Computed values

Compound & Symmetry & Method & Remark & Ratio of bulk to shear moduli (K/G) & Longitudinal wave velocity [km/s] & Transverse sound velocity [km/s] & Average acoustic velocity [km/s] & Characteristic Debye temperature Θ [K] & κ$_{min}$ [W/(m K)] \\
\hline
Bi2W3O10(TeO3)2 & C2/c & DFT (r2SCAN) & - & 1.38 & 3.82 & 2.32 & 2.56 & 317 & 0.81 \\
Pd$_{2}$ZnIn intermetallic & P4/mmm, no. 123 & DFT (r2SCAN) & metallic, and in good metals electrons carry most of the heat & 4.82 & 4.22 & 1.70 & 1.93 & 229 & 0.68 \\
YMgAu4 & C2/m & DFT (r2SCAN) & metallic, and in good metals electrons carry most of the heat & 3.15 & 3.38 & 1.59 & 1.79 & 199 & 0.51 \\
BaCu2Ga5 & Immm & DFT (r2SCAN) & metallic, and in good metals electrons carry most of the heat & 1.67 & 4.21 & 2.43 & 2.69 & 302 & 0.72 \\